## cubic GaIn3Ir4W4 in #215, (211) facet
DFT-PBEsol results
specific surface energy: 2.17 J/m^2

## tetragonal Pt6La2Si in #99, (001) facet
DFT (LDA) results
specific surface energy: 1.39 J/m^2

## monoclinic SnGaMgCu3O6 in #5, (100) facet
DFT (r2SCAN) results
specific surface energy: 0.90 J/m^2

## CaPb3Ru4O14 in R-3m, (11-20) surface
DFT (r2SCAN) results
specific surface energy: 1.00 J/m^2

## hexagonal Nb3YSe6 in #182, (11-20) facet
DFT (r2SCAN) results
specific surface energy: 0.97 J/m^2

## cubic In2PdRh in #225, (331) facet
DFT (r2SCAN) results
specific surface energy: 1.05 J/m^2

## Ag2ZnSnS4 in I-42m, (001) surface
DFT (r2SCAN) results
remark: may be polar
specific surface energy: 1.14 J/m^2

## Zr4SnB2N2 in P3m1, (10-11) surface
DFT (r2SCAN) results
specific surface energy: 2.13 J/m^2

## monoclinic Hf4AsN4Te in #13, (100) facet
DFT (r2SCAN) results
specific surface energy: 0.72 J/m^2

## triclinic IrTi8Al15O40 in #1, (1-10) facet
DFT (r2SCAN) results
specific surface energy: 1.20 J/m^2

## Na3BaMo4O12 in Im-3, (110) surface
DFT (r2SCAN) results
specific surface energy: 1.25 J/m^2

## tetragonal Bi4Na5S9 in #139, (112) facet
r2SCAN+rVV10 results
specific surface energy: 0.45 J/m^2